Computed values

## Sr2PdO3 [Immm], (010) facet, 7.9 Å thick film
r²SCAN results
E_vac − E_VBM: 3.39 eV

## BiSbSeTe2 [R3m], ultrathin sheet, 2-layer slab
LDA results
remark: doubtful
E_vac − E_VBM: 4.96 eV

## M'-type YTaO4, (010) facet, 5.4 Å thick film
PBEsol results
E_vac − E_VBM: 7.69 eV

## GaAlNAs [P3m1], (11-20) facet, 3.5 Å thick film
PBEsol results
E_vac − E_VBM: 5.39 eV

## GeAs, ultrathin sheet
r²SCAN results
E_vac − E_VBM: 5.52 eV

## 1T-HfS2, ultrathin sheet, 5-layer slab
PBE+D3(BJ) results
E_vac − E_VBM: 6.24 eV

## SnSb2Te4 [R-3m], sheet, 1 layer
r2SCAN+rVV10 results
E_vac − E_VBM: 4.95 eV

## TiSiO4 [Cmmm], (010) facet, 12.5 Å thick film
PBE results
E_vac − E_VBM: 7.61 eV

## Cu2WS2Se2 [Cmm2], ultrathin sheet, 2-layer slab
optB88-vdW results
remark: doubtful
E_vac − E_VBM: 5.70 eV

## Na3Cu2F5 [I4/mmm], (110) facet, 7.1 Å thick film
PBE+U+D3(BJ) results
E_vac − E_VBM: 3.49 eV

## MoSeS [P-3m1], ultrathin sheet, 2-layer slab
HSE06@PBE results
E_vac − E_VBM: 5.95 eV

## HfSn2S6, ultrathin sheet
PBE results
E_vac − E_VBM: 6.66 eV

## Ge5Si [Imm2], (100) facet, 4.0-Å-thick slab passivated with hydrogen
r²SCAN results
E_vac − E_VBM: 5.16 eV

## Ga2Se3, (010) slab, about 12 Å thick, with sulfur in place of the outermost selenium
HSE06@PBE results
E_vac − E_VBM: 5.99 eV

## huanzalaite (MgWO4), (010) facet, 5.8 Å thick film
r²SCAN results
E_vac − E_VBM: 7.45 eV

## BaZnOS [Cmcm], (100) facet, 9.8 Å thick film
HSEsol results
E_vac − E_VBM: 5.33 eV